tetragonal La3Sn4Bi in #140, point defect Sb_Bi, substituted fraction x = 1/4 by rMS-RPBEl (remark: doubtful: it includes the strain energy of another functional's geometry) => substitution energy -0.48 eV
cubic GdAgCu4 in #216, point defect Mn_Cu, substituted fraction x = 1/16 by r2SCAN meta-GGA (remark: doubtful: it includes the strain energy of another functional's geometry) => substitution energy 0.35 eV
Ni3Sn-type Ni3In, point defect Cd_In, substituted fraction x = 1/6 by HSE06 hybrid DFT (remark: doubtful) => substitution energy 0.15 eV
ScInGa2O6 in Cm, S substituting for O (next to 3 Ga), 1 in 18 by SCAN+rVV10 (remark: doubtful: it includes the strain energy of another functional's geometry) => substitution energy 1.88 eV
tetragonal Si4C in #141, point defect As_Si (next to 2 C), substituted fraction x = 1/40 by r2SCAN meta-GGA => substitution energy 0.83 eV
cubic PdNiSb in #216, point defect Ge_Sb, substituted fraction x = 1/8 by HSE06 hybrid DFT (remark: doubtful: it includes the strain energy of another functional's geometry) => substitution energy 0.64 eV
hexagonal Ti2Sn in #194, point defect Bi_Ti (11-fold site), substituted fraction x = 1/24 by HSE06 hybrid DFT => substitution energy 3.34 eV
LaAg3Al2 in P6/mmm, Pb substituting for Al, 1 in 12 by HSE06 hybrid DFT => substitution energy 0.85 eV
hexagonal HfZrCS in #187, point defect F_S (next to 6 Hf), substituted fraction x = 1/8 by r2SCAN+D3(BJ) => substitution energy 0.36 eV
3R-YCuO2, point defect Rh_Cu, substituted fraction x = 1/7 by r2SCAN+rVV10 => substitution energy 1.89 eV
Rh3Ga5 in P-1, Al substituting for Ga (site 2 of 5), 1 in 20 by HSE06 hybrid DFT => substitution energy -0.53 eV
Ni9In2Sn in P4/mmm, Pd substituting for Ni (site 1 of 4), 1 in 36 by DFT (PBEsol) => substitution energy -0.18 eV
triclinic Pd5Au4Ag2 in #2, point defect Li_Ag, substituted fraction x = 1/6 by HSE06 hybrid DFT (remark: doubtful: it includes the strain energy of another functional's geometry) => substitution energy -1.03 eV
orthorhombic TaRuP in #62, point defect Cr_Ru, substituted fraction x = 1/8 by HSE06 hybrid DFT (remark: doubtful: the cell isn't fully relaxed) => substitution energy 1.95 eV
In2Si2O7 in Fd-3m, Cd substituting for In, 1 in 8 by MACE-MPA-0 (machine-learned potential) => substitution energy 1.39 eV
tetragonal Ba2Mg4InGa3 in #115, point defect Zn_Mg (site 2 of 3), substituted fraction x = 1/16 by HSE06 hybrid DFT (remark: doubtful: it includes the strain energy of another functional's geometry) => substitution energy 0.04 eV
W2Mo7Pt3 in Pm, Ta substituting for W (site 2 of 2), 1 in 4 by DFT (PBEsol) => substitution energy -0.43 eV
TaTi3Si2Ge2 in Pmm2, Nb substituting for Ta, 1 in 4 by DFT (PBEsol) => substitution energy -0.28 eV
minium (Pb3O4), point defect Tl_Pb (3-fold site), substituted fraction x = 1/12 by MACE-MPA-0 (machine-learned potential) => substitution energy 1.37 eV
Rb2NiBr4Cl2 in I4/mmm, Pt substituting for Ni, 1 in 4 by HSE06 hybrid DFT (remark: doubtful: it includes the strain energy of another functional's geometry) => substitution energy -0.85 eV
monoclinic PbTi3O7 in #11, point defect In_Pb, substituted fraction x = 1/4 by r2SCAN meta-GGA => substitution energy 0.69 eV
tetragonal V3Cu2 in #139, point defect Ni_Cu, substituted fraction x = 1/10 by DFT-LDA (remark: doubtful: it includes the strain energy of another functional's geometry) => substitution energy -0.48 eV
trigonal TiSi2 in #153, point defect As_Ti, substituted fraction x = 1/9 by DFT (PBEsol) => substitution energy 3.87 eV
Li2O in Fm-3m, Zr substituting for Li, 1 in 32 by DFT (PBEsol) => substitution energy 5.82 eV